| formula | symmetry | system | method | remark | result |
|---|---|---|---|---|---|
| monoclinic hafnium dioxide | - | ruthenium atom occupying a hafnium lattice site (RuHf), total spin moment of 0 μB in the -2 charge state and 1 μB in the -3 charge state | HSE | a lower electronic state was found; one charge is never the lowest (negative U); the carrier changes its orbital on the way; one vibration describes it poorly; from an extrapolated curve; such barriers missed their lab check, and real ones can be far lower | ΔE_b for electron capture, q = -2 (classical, from potential energy curves along the configuration coordinate) 1.08 eV; Marcus electron-capture barrier, q = -2 0.41 eV |
| alpha-quartz silicon dioxide | #154 | silicon monovacancy (VSi), spin magnetic moments of 0 and 1 μB in charge states 0 and -1, respectively, metastable in charge state 0 | HISS | may be a broken-symmetry spin state; one charge is never the lowest (negative U); one vibration describes it poorly; the carrier changes its orbital on the way; from an extrapolated curve; such barriers missed their lab check, and real ones can be far lower | classical h⁺ capture barrier (CCD curve crossing, q_initial = -1) 0.84 eV |
| gallium(III) nitride | - | nitrogen antisite on the gallium site (NGa), total spin moment of 1 μB in the +1 charge state and 0 μB in the 0 charge state | DD-r²SCAN | such barriers missed their lab check, and real ones can be far lower | ΔE_b for electron capture, q = +1 (classical, from potential energy curves along the configuration coordinate) 0.58 eV; Marcus electron-capture barrier, q = +1 0.31 eV; Marcus-theory energy barrier to hole capture, initial charge 0 0.72 eV |
| 4H-silicon carbide | - | titanium-vacancy pair (TiSi–VC), hk configuration, C(h) and Si(k) sites, total magnetic moment 0 μ_B for q = +2 and 1 μ_B for q = +1 | HSE | from an extrapolated curve; such barriers missed their lab check, and real ones can be far lower | ΔE_b for electron capture, q = +2 (classical, from potential energy curves along the configuration coordinate) 2.10 eV |
| β-silicon nitride | - | vacancy-vacancy pair (VN–VSi), N site type: 3 × Si at mean 1.74 Å, spin polarization 1 μB at q = 0 and 0 μB at q = -1, metastable minimum used for q = 0 | r²SCAN | from an extrapolated curve; such barriers missed their lab check, and real ones can be far lower | classical h⁺ capture barrier (CCD curve crossing, q_initial = -1) 0.00 eV; Marcus-theory energy barrier to hole capture, initial charge -1 0.00 eV |